Computed values

Formula  Symmetry  Case  Functional  ¹⁷O A-tensor eigenvalue of smallest magnitude [MHz]  Principal component of A(¹⁷O) with the second-largest magnitude [MHz]  Largest-magnitude principal value of the ¹⁷O hyperfine tensor [MHz]  Core-polarization contribution to the ¹⁷O isotropic hyperfine coupling constant [MHz]
baddeleyite-type HfO2  -  tin-oxygen pair (Sn_Hf–O_i), charge +1, spin 1/2, about C1 symmetry, nucleus: O with 1 O at 1.37 Å and 2 Hf at 2.16 to 2.55 Å, part of the defect and with the most spin  HSE06  53.3  55.2  -252  88.0
monoclinic ZrO2  P21/c  calcium-vacancy pair (CaZr–VO), charge -1, spin 1/2, on the O site with 3 Zr at a mean 2.09 Å, about C1 symmetry, nucleus: O with 4 Zr at 2.16 to 2.27 Å, 2.21 Å from the atom with the most spin  HSE06  -4.38  -4.51  -8.50  0.79